Calculated properties

We ran r2SCAN+SOC on free carriers (electrons) in ZnCu2SiTe2Se2 in C2, no. 5 (remark: The undoped crystal's own electrons and holes change the coefficient by 10 μV/K or more up to 10¹⁸ per cm³ at 900 K, and the second set's often at heavier doping and lower temperature too. Those values hang on the gap, and on giving electrons and holes the same relaxation time. r2SCAN usually makes a gap too narrow. HSE06 gives these bands a gap of 1.24 eV) and found that its 600 K Seebeck coefficient when doped to 1e+18 carriers per cubic centimeter is -435 uV/K, its 600 K Seebeck coefficient when doped to 1e+19 carriers per cubic centimeter is -260 uV/K and its 600 K Seebeck coefficient when doped to 1e+20 carriers per cubic centimeter is -124 uV/K.
When holes in NiNbTe5 in Cmcm, no. 63 is calculated with r2SCAN+SOC (remark: The undoped crystal's own electrons and holes change the coefficient by 10 μV/K or more up to 10²¹ per cm³ at 300 K, up to 10²¹ at 600 K and up to 10²¹ at 900 K, and the second set's often at heavier doping and lower temperature too. Those values, of which some even have their sign reversed, hang on the overlap, and on giving electrons and holes the same relaxation time. r2SCAN can close a real gap. HSE06 gives these bands no gap), the 600 K Seebeck coefficient when doped to 1e+18 carriers per cubic centimeter is 0 uV/K, the 600 K Seebeck coefficient when doped to 1e+19 carriers per cubic centimeter is 0 uV/K, the 600 K Seebeck coefficient when doped to 1e+20 carriers per cubic centimeter is -1 uV/K and the 600 K Seebeck coefficient when doped to 1e+21 carriers per cubic centimeter is -1 uV/K.
When holes in Sr2HfZrO6 in Fm-3m is calculated with r2SCAN+SOC, the 600 K Seebeck coefficient when doped to 1e+18 carriers per cubic centimeter is 813 uV/K, the 600 K Seebeck coefficient when doped to 1e+19 carriers per cubic centimeter is 615 uV/K, the 600 K Seebeck coefficient when doped to 1e+20 carriers per cubic centimeter is 417 uV/K and the 600 K Seebeck coefficient when doped to 1e+21 carriers per cubic centimeter is 223 uV/K.
When free carriers (electrons) in Sr3P14 in P21/c, no. 14 is calculated with HSE06+SOC, the 600 K Seebeck coefficient when doped to 1e+18 carriers per cubic centimeter is -704 uV/K, the 600 K Seebeck coefficient when doped to 1e+19 carriers per cubic centimeter is -506 uV/K, the 600 K Seebeck coefficient when doped to 1e+20 carriers per cubic centimeter is -309 uV/K and the 600 K Seebeck coefficient when doped to 1e+21 carriers per cubic centimeter is -123 uV/K.
When free carriers (electrons) in ordered Sr0.5Ca0.5O2 in C2/m, no. 12 is calculated with HSE06+SOC, the 600 K Seebeck coefficient when doped to 1e+18 carriers per cubic centimeter is -692 uV/K, the 600 K Seebeck coefficient when doped to 1e+19 carriers per cubic centimeter is -494 uV/K, the 600 K Seebeck coefficient when doped to 1e+20 carriers per cubic centimeter is -298 uV/K and the 600 K Seebeck coefficient when doped to 1e+21 carriers per cubic centimeter is -114 uV/K.
We ran HSE06+SOC on electrons in AgIn3As2S2 in P-4m2 and found that its 600 K Seebeck coefficient when doped to 1e+18 carriers per cubic centimeter is -268 uV/K and its 600 K Seebeck coefficient when doped to 1e+19 carriers per cubic centimeter is -110 uV/K.
We ran DFT-HSE06 on holes in β-GeSe2 in P21/c and found that its 600 K Seebeck coefficient when doped to 1e+18 carriers per cubic centimeter is 657 uV/K, its 600 K Seebeck coefficient when doped to 1e+19 carriers per cubic centimeter is 459 uV/K, its 600 K Seebeck coefficient when doped to 1e+20 carriers per cubic centimeter is 262 uV/K and its 600 K Seebeck coefficient when doped to 1e+21 carriers per cubic centimeter is 79 uV/K.
When holes in MoSi2-type Al2Os is calculated with HSE06+SOC, the 600 K Seebeck coefficient when doped to 1e+18 carriers per cubic centimeter is 538 uV/K, the 600 K Seebeck coefficient when doped to 1e+19 carriers per cubic centimeter is 342 uV/K, the 600 K Seebeck coefficient when doped to 1e+20 carriers per cubic centimeter is 163 uV/K and the 600 K Seebeck coefficient when doped to 1e+21 carriers per cubic centimeter is 79 uV/K.
We ran r2SCAN+SOC on holes in SrGeO3 in P-1 (remark: The holes are so heavy that they may hop rather than move in bands, which the calculation assumes) and found that its 600 K Seebeck coefficient when doped to 1e+18 carriers per cubic centimeter is 768 uV/K, its 600 K Seebeck coefficient when doped to 1e+19 carriers per cubic centimeter is 570 uV/K, its 600 K Seebeck coefficient when doped to 1e+20 carriers per cubic centimeter is 371 uV/K and its 600 K Seebeck coefficient when doped to 1e+21 carriers per cubic centimeter is 168 uV/K.
When free carriers (electrons) in SnAlInF6 in Cm, no. 8 is calculated with r2SCAN+SOC, the 600 K Seebeck coefficient when doped to 1e+18 carriers per cubic centimeter is -643 uV/K, the 600 K Seebeck coefficient when doped to 1e+19 carriers per cubic centimeter is -446 uV/K, the 600 K Seebeck coefficient when doped to 1e+20 carriers per cubic centimeter is -258 uV/K and the 600 K Seebeck coefficient when doped to 1e+21 carriers per cubic centimeter is -120 uV/K.
When holes in Ga2BiS4 in P4/nnc, no. 126 is calculated with r2SCAN+SOC, the 600 K Seebeck coefficient when doped to 1e+18 carriers per cubic centimeter is 752 uV/K, the 600 K Seebeck coefficient when doped to 1e+19 carriers per cubic centimeter is 553 uV/K, the 600 K Seebeck coefficient when doped to 1e+20 carriers per cubic centimeter is 356 uV/K and the 600 K Seebeck coefficient when doped to 1e+21 carriers per cubic centimeter is 165 uV/K.
We ran DFT-HSE06 on holes in SmTaO4 (samarium tantalate) in P2/c, no. 13 and found that its 600 K Seebeck coefficient when doped to 1e+18 carriers per cubic centimeter is 712 uV/K, its 600 K Seebeck coefficient when doped to 1e+19 carriers per cubic centimeter is 515 uV/K, its 600 K Seebeck coefficient when doped to 1e+20 carriers per cubic centimeter is 321 uV/K and its 600 K Seebeck coefficient when doped to 1e+21 carriers per cubic centimeter is 160 uV/K.
We ran r2SCAN+SOC on holes in Hf2ON2 in I4/mmm, no. 139 and found that its 600 K Seebeck coefficient when doped to 1e+18 carriers per cubic centimeter is 742 uV/K, its 600 K Seebeck coefficient when doped to 1e+19 carriers per cubic centimeter is 543 uV/K, its 600 K Seebeck coefficient when doped to 1e+20 carriers per cubic centimeter is 345 uV/K and its 600 K Seebeck coefficient when doped to 1e+21 carriers per cubic centimeter is 150 uV/K.
We ran HSE06+SOC on free carriers (electrons) in ThSe2 (thorium diselenide) in Pnma, no. 62 and found that its 600 K Seebeck coefficient when doped to 1e+18 carriers per cubic centimeter is -521 uV/K, its 600 K Seebeck coefficient when doped to 1e+19 carriers per cubic centimeter is -324 uV/K and its 600 K Seebeck coefficient when doped to 1e+20 carriers per cubic centimeter is -139 uV/K.
We ran r2SCAN+SOC on holes in Sr3SeS2 in Immm, no. 71 and found that its 600 K Seebeck coefficient when doped to 1e+18 carriers per cubic centimeter is 625 uV/K, its 600 K Seebeck coefficient when doped to 1e+19 carriers per cubic centimeter is 428 uV/K, its 600 K Seebeck coefficient when doped to 1e+20 carriers per cubic centimeter is 241 uV/K and its 600 K Seebeck coefficient when doped to 1e+21 carriers per cubic centimeter is 107 uV/K.
When holes in GaCdSm in P-62m, no. 189 is calculated with r2SCAN+SOC (remark: The undoped crystal's own electrons and holes change the coefficient by 10 μV/K or more up to 10²⁰ per cm³ at 300 K, up to 10²¹ at 600 K and up to 10²¹ at 900 K, and the second set's often at heavier doping and lower temperature too. Those values, of which some even have their sign reversed, hang on the overlap, and on giving electrons and holes the same relaxation time. r2SCAN can close a real gap. In the DFT code and without spin-orbit coupling, HSE06 gives these bands no gap), the 600 K Seebeck coefficient when doped to 1e+18 carriers per cubic centimeter is -26 uV/K, the 600 K Seebeck coefficient when doped to 1e+19 carriers per cubic centimeter is -26 uV/K, the 600 K Seebeck coefficient when doped to 1e+20 carriers per cubic centimeter is -24 uV/K and the 600 K Seebeck coefficient when doped to 1e+21 carriers per cubic centimeter is 40 uV/K.
When holes in SbO5As in P212121, no. 19 is calculated with r2SCAN+SOC (remark: The holes are so heavy that they may hop rather than move in bands, which the calculation assumes), the 600 K Seebeck coefficient when doped to 1e+18 carriers per cubic centimeter is 796 uV/K, the 600 K Seebeck coefficient when doped to 1e+19 carriers per cubic centimeter is 597 uV/K, the 600 K Seebeck coefficient when doped to 1e+20 carriers per cubic centimeter is 398 uV/K and the 600 K Seebeck coefficient when doped to 1e+21 carriers per cubic centimeter is 195 uV/K.
When free carriers (electrons) in AgC2O2 in P21/c, no. 14 is calculated with r2SCAN+SOC, the 600 K Seebeck coefficient when doped to 1e+18 carriers per cubic centimeter is -517 uV/K, the 600 K Seebeck coefficient when doped to 1e+19 carriers per cubic centimeter is -320 uV/K and the 600 K Seebeck coefficient when doped to 1e+20 carriers per cubic centimeter is -142 uV/K.
When holes in Na3TaF8 in C2/c is calculated with r2SCAN+SOC (remark: The holes are so heavy that they may hop rather than move in bands, which the calculation assumes), the 600 K Seebeck coefficient when doped to 1e+18 carriers per cubic centimeter is 827 uV/K, the 600 K Seebeck coefficient when doped to 1e+19 carriers per cubic centimeter is 629 uV/K, the 600 K Seebeck coefficient when doped to 1e+20 carriers per cubic centimeter is 430 uV/K and the 600 K Seebeck coefficient when doped to 1e+21 carriers per cubic centimeter is 230 uV/K.
When free carriers (electrons) in ordered Ba0.5Sr1.5Si in Pmc21, no. 26 is calculated with HSE06+SOC, the 600 K Seebeck coefficient when doped to 1e+18 carriers per cubic centimeter is -417 uV/K, the 600 K Seebeck coefficient when doped to 1e+19 carriers per cubic centimeter is -236 uV/K and the 600 K Seebeck coefficient when doped to 1e+20 carriers per cubic centimeter is -92 uV/K.
We ran r2SCAN+SOC on free carriers (electrons) in GaLi5S4 in P21/m, no. 11 and found that its 600 K Seebeck coefficient when doped to 1e+18 carriers per cubic centimeter is -529 uV/K, its 600 K Seebeck coefficient when doped to 1e+19 carriers per cubic centimeter is -333 uV/K, its 600 K Seebeck coefficient when doped to 1e+20 carriers per cubic centimeter is -158 uV/K and its 600 K Seebeck coefficient when doped to 1e+21 carriers per cubic centimeter is -68 uV/K.
We ran r2SCAN+SOC on free carriers (electrons) in InPd2Zr2Sb in I-42d, no. 122 (remark: The undoped crystal's own electrons and holes change the coefficient by 10 μV/K or more up to 10¹⁸ per cm³ at 600 K and up to 10¹⁹ at 900 K, and the second set's often at heavier doping and lower temperature too. Those values hang on the gap, and on giving electrons and holes the same relaxation time. HSE06 gives these bands a gap of 0.63 eV) and found that its 600 K Seebeck coefficient when doped to 1e+18 carriers per cubic centimeter is -360 uV/K, its 600 K Seebeck coefficient when doped to 1e+19 carriers per cubic centimeter is -439 uV/K, its 600 K Seebeck coefficient when doped to 1e+20 carriers per cubic centimeter is -254 uV/K and its 600 K Seebeck coefficient when doped to 1e+21 carriers per cubic centimeter is -88 uV/K.
When holes in Sm2SCl4 in C2/c, no. 15 is calculated with DFT-HSE06, the 600 K Seebeck coefficient when doped to 1e+18 carriers per cubic centimeter is 767 uV/K, the 600 K Seebeck coefficient when doped to 1e+19 carriers per cubic centimeter is 569 uV/K, the 600 K Seebeck coefficient when doped to 1e+20 carriers per cubic centimeter is 371 uV/K and the 600 K Seebeck coefficient when doped to 1e+21 carriers per cubic centimeter is 173 uV/K.
When holes in WN2 in Fd-3m is calculated with HSE06+SOC, the 600 K Seebeck coefficient when doped to 1e+18 carriers per cubic centimeter is 689 uV/K, the 600 K Seebeck coefficient when doped to 1e+19 carriers per cubic centimeter is 491 uV/K, the 600 K Seebeck coefficient when doped to 1e+20 carriers per cubic centimeter is 293 uV/K and the 600 K Seebeck coefficient when doped to 1e+21 carriers per cubic centimeter is 101 uV/K.
We ran r2SCAN+SOC on holes in ZnSnP2 (zinc tin phosphide) in P-4m2, no. 115 (remark: The undoped crystal's own electrons and holes change the coefficient by 10 μV/K or more up to 10¹⁸ per cm³ at 900 K, and the second set's often at heavier doping and lower temperature too. Those values hang on the gap, and on giving electrons and holes the same relaxation time. r2SCAN usually makes a gap too narrow. HSE06 gives these bands a gap of 1.27 eV) and found that its 600 K Seebeck coefficient when doped to 1e+18 carriers per cubic centimeter is 611 uV/K, its 600 K Seebeck coefficient when doped to 1e+19 carriers per cubic centimeter is 415 uV/K, its 600 K Seebeck coefficient when doped to 1e+20 carriers per cubic centimeter is 229 uV/K and its 600 K Seebeck coefficient when doped to 1e+21 carriers per cubic centimeter is 83 uV/K.
We ran HSE06+SOC on free carriers (electrons) in Y2SiO5 (YSO) in Pnma, no. 62 and found that its 600 K Seebeck coefficient when doped to 1e+18 carriers per cubic centimeter is -537 uV/K, its 600 K Seebeck coefficient when doped to 1e+19 carriers per cubic centimeter is -343 uV/K, its 600 K Seebeck coefficient when doped to 1e+20 carriers per cubic centimeter is -178 uV/K and its 600 K Seebeck coefficient when doped to 1e+21 carriers per cubic centimeter is -101 uV/K.
We ran r2SCAN+SOC on free carriers (electrons) in Bi2O2S (bismuth oxysulfide) in P-3m1, no. 164 and found that its 600 K Seebeck coefficient when doped to 1e+18 carriers per cubic centimeter is -632 uV/K, its 600 K Seebeck coefficient when doped to 1e+19 carriers per cubic centimeter is -438 uV/K, its 600 K Seebeck coefficient when doped to 1e+20 carriers per cubic centimeter is -268 uV/K and its 600 K Seebeck coefficient when doped to 1e+21 carriers per cubic centimeter is -127 uV/K.
We ran r2SCAN+SOC on holes in β-Bi2Rh (remark: The undoped crystal's own electrons and holes change the coefficient by 10 μV/K or more up to 10²¹ per cm³ at 300 K, up to 10²¹ at 600 K and up to 10²¹ at 900 K, and the second set's often at heavier doping and lower temperature too. Those values hang on the overlap, and on giving electrons and holes the same relaxation time. HSE06 gives these bands no gap) and found that its 600 K Seebeck coefficient when doped to 1e+18 carriers per cubic centimeter is 4 uV/K, its 600 K Seebeck coefficient when doped to 1e+19 carriers per cubic centimeter is 5 uV/K, its 600 K Seebeck coefficient when doped to 1e+20 carriers per cubic centimeter is 8 uV/K and its 600 K Seebeck coefficient when doped to 1e+21 carriers per cubic centimeter is 31 uV/K.
When holes in Sc2Ba2O5 in Pbam, no. 55 is calculated with HSE06+SOC, the 600 K Seebeck coefficient when doped to 1e+18 carriers per cubic centimeter is 781 uV/K, the 600 K Seebeck coefficient when doped to 1e+19 carriers per cubic centimeter is 583 uV/K, the 600 K Seebeck coefficient when doped to 1e+20 carriers per cubic centimeter is 384 uV/K and the 600 K Seebeck coefficient when doped to 1e+21 carriers per cubic centimeter is 185 uV/K.
We ran HSE06+SOC on electrons in CdSe2O5 in C2/c and found that its 600 K Seebeck coefficient when doped to 1e+18 carriers per cubic centimeter is -662 uV/K, its 600 K Seebeck coefficient when doped to 1e+19 carriers per cubic centimeter is -464 uV/K, its 600 K Seebeck coefficient when doped to 1e+20 carriers per cubic centimeter is -269 uV/K and its 600 K Seebeck coefficient when doped to 1e+21 carriers per cubic centimeter is -101 uV/K.
We ran r2SCAN+SOC on free carriers (electrons) in In2CdGeN4 in I-42m, no. 121 (remark: The undoped crystal's own electrons and holes change the coefficient by 10 μV/K or more up to 10¹⁸ per cm³ at 600 K and up to 10¹⁸ at 900 K, and the second set's often at heavier doping and lower temperature too. Those values hang on the gap, and on giving electrons and holes the same relaxation time. r2SCAN usually makes a gap too narrow. HSE06 gives these bands a gap of 1.16 eV) and found that its 600 K Seebeck coefficient when doped to 1e+18 carriers per cubic centimeter is -248 uV/K and its 600 K Seebeck coefficient when doped to 1e+19 carriers per cubic centimeter is -107 uV/K.
We ran r2SCAN+SOC on free carriers (electrons) in Sr6Si2NF in Fm-3m, no. 225 (remark: The undoped crystal's own electrons and holes change the coefficient by 10 μV/K or more up to 10¹⁹ per cm³ at 600 K and up to 10¹⁹ at 900 K, and the second set's often at heavier doping and lower temperature too. Those values, of which some even have their sign reversed, hang on the gap, and on giving electrons and holes the same relaxation time. r2SCAN usually makes a gap too narrow. HSE06 gives these bands a gap of 0.38 eV) and found that its 600 K Seebeck coefficient when doped to 1e+18 carriers per cubic centimeter is -13 uV/K, its 600 K Seebeck coefficient when doped to 1e+19 carriers per cubic centimeter is -201 uV/K and its 600 K Seebeck coefficient when doped to 1e+20 carriers per cubic centimeter is -104 uV/K.